1. D024 TiPt3, lead substitutional on platinum (Pb_{Pt}) (site 1 of 2), 1 in 24: r2SCAN energy of substitution 2.8 eV
2. MoRu2Ni (space group Imm2): PBEsol average DOS within approximately ±0.2 eV of the Fermi level 1.150 states/eV per atom, mean Fermi velocity ⟨vF⟩ 3.364 10⁵ m/s, G_Hill 127.0 GPa, VRH Young's modulus 333.3 GPa, Poisson's ratio (Voigt–Reuss–Hill average) 0.312, speed of sound (longitudinal, polycrystalline) 6.422 km/s
3. CuSnSb (copper tin antimonide) (space group F-43m), (110)-oriented surface, 6.9 Å film: PBEsol (remark: doubtful) WF 4.4 eV
4. Mn4Fe3CoAl4 (space group I4mm): N12 magnetic moment 0.6 μB per atom
5. (100)-oriented intermetallic AgAl surface (space group C2/m), 4.1 Å film: vdW-DF-C09 (remark: doubtful) average DOS within approximately ±0.2 eV of the Fermi level 0.464 states/eV per atom
6. Sc4PAsSb2 (space group P2/m), neutral antisite arsenic on the phosphorus sublattice (As_{P}), 32-atom cell: r2SCAN average DOS within approximately ±0.4 eV of the Fermi level 0.184 states/eV per atom
7. RhAsSe (space group P213): r2SCAN speed of sound (longitudinal, polycrystalline) 5.759 km/s, transverse acoustic velocity vT in polycrystalline form 3.392 km/s, Debye characteristic temperature from elastic data 429.3 K
8. intermetallic YNiZn4 (space group P-6m2), lithium substitutional on zinc (Li_{Zn}) (6-fold site), 1 in 24: BEEF-vdW energy of substitution 0.1 eV
9. ScZrSnC (scandium zirconium tin carbide) (space group P-6m2), neutral antisite scandium on the zirconium sublattice (Sc_{Zr}), 32-atom cell, from the pure elements: LDA (remark: doubtful: it includes the strain energy of another functional's geometry) defect formation energy 0.3 eV
10. Ga5NPAs3 (space group Imm2), (100) surface, 7.6 Å film: r2SCAN γ_surf 0.7 J/m2
11. Ti2Cr2GaS8 (space group Imm2), neutral Ti vacancy, 26-atom cell: SCAN+rVV10 (remark: doubtful: the average over energy may be far from the value at the Fermi level itself, and can even change the other way) average DOS within approximately ±0.4 eV of the Fermi level 0.106 states/eV per atom, near-EF spin polarization 56.70 %
12. Co3Al4 (space group R-3m): HSE06 average DOS within approximately ±0.2 eV of the Fermi level 0.516 states/eV per atom
13. InGa2AlS6 (indium gallium aluminum sulfide) (space group C2/c), neutral sulfur vacancy (V_{S}) (next to 1 Al, 1 Ga and 1 In), 40-atom cell, from the pure elements: PBEsol defect formation energy 2.0 eV
14. Ba2SnBi2 (space group Immm), (010) surface, 11.1 Å film: HSE06 average DOS within approximately ±0.2 eV of the Fermi level 0.432 states/eV per atom
15. (110)-oriented intermetallic HfNb2Mo surface (space group P4/mmm), 4.6 Å film: TM (remark: doubtful: it includes the strain energy of another functional's geometry) γ_surf 2.5 J/m2
16. CaPdBi (space group Pnma): PBEsol volume per atom 24 Å^3/atom
17. TaMo3ReS10 (tantalum molybdenum rhenium sulfide), indium substitutional on molybdenum (In_{Mo}) (site 3 of 3) in a sheet, 1 in 6: PBEsol WF 5.2 eV
18. MoMnGaC (molybdenum manganese gallium carbide) (space group P-3m1): v2-sregTM average DOS within approximately ±0.4 eV of the Fermi level 0.432 states/eV per atom, near-EF spin polarization -29.54 %, largest local magnetic moment (spin contribution) 2.257 μB
19. TiNbMo2N4 (titanium niobium molybdenum nitride) (space group P-6m2), neutral antisite niobium on the molybdenum sublattice (Nb_{Mo}), 32-atom cell, from the pure elements: r2SCAN (remark: doubtful: it includes the strain energy of another functional's geometry) defect formation energy -1.2 eV
20. La2Ir3RhSi4 (lanthanum iridium rhodium silicide) (space group C222), indium substitutional on silicon (In_{Si}) (next to 4 Ir and 1 Si), 1 in 12: HSE06 average DOS within approximately ±0.4 eV of the Fermi level 0.289 states/eV per atom
21. Cd2SnO4 (cadmium tin oxide) (space group C2/m), (010)-oriented surface, 8.2 Å film: HISS+SOC (remark: doubtful: it includes the strain energy of another functional's geometry) γ_surf 1.0 J/m2
22. LiCrP2O7 (space group P21), neutral Li vacancy, 44-atom cell, from the pure elements: PBEsol defect formation energy 3.7 eV
23. intermetallic SrMg2Y (space group P4/mmm), neutral strontium vacancy (V_{Sr}), 32-atom cell: r²SCAN+SOC average DOS within approximately ±0.4 eV of the Fermi level 0.904 states/eV per atom
24. intermetallic Sr2Cu4GaSn3 (space group P-4m2), neutral antisite gallium on the tin sublattice (Ga_{Sn}) (4-fold site), 30-atom cell: r2SCAN average DOS within approximately ±0.4 eV of the Fermi level 0.406 states/eV per atom
25. intermetallic TiTaMo2 (space group P4/mmm), niobium substitutional on tantalum (Nb_{Ta}), 1 in 8: PBEsol average DOS within approximately ±0.4 eV of the Fermi level 1.157 states/eV per atom
26. Ga16Al8As4BiSb19 (space group P3m1): r2SCAN calculated E_gap (HOMO-LUMO) 0.000 eV
27. intermetallic CoNi3 (space group R-3m): MACE-MPA-0 (machine-learned potential) compression modulus 222 GPa
28. Hf2ZrW3C6 (hafnium zirconium tungsten carbide) (space group C2/m), neutral tungsten vacancy (V_{W}) (site 2 of 2), 24-atom cell: r2SCAN mean outward displacement of first-shell atoms from the defect site 0.061 Å, maximum host-atom displacement Δr_max 0.222 Å
29. NaPdTl2F6 (sodium palladium thallium fluoride) (space group I4/mmm), (100)-oriented surface, 8.9 Å film: PET-MAD-S 1.6 (machine-learned potential) γ_surf 0.4 J/m2
30. (100)-oriented intermetallic IrPt4Pd3 surface (space group I4/mmm), 3.9 Å film: HSE06 WF 5.5 eV
31. (110)-oriented intermetallic ScHfAu4 surface (space group P4/mmm), 9.9 Å film: PBEsol WF 4.5 eV
32. Zr3IrRhAuZn3 (space group P3): HSE06 average DOS within approximately ±0.4 eV of the Fermi level 0.515 states/eV per atom